First-principles data

Formula & Space group & System & Theory & Strain energy E$_s$ [meV/atom] & Uniaxial stress σ (positive in tension) [GPa] \\
\hline
Mg$_2$TiGeO$_6$ & R3 & uniaxial [0001] strain of +0.5% & rigid-ion Morse (force field) & 0.202 & 1.267 \\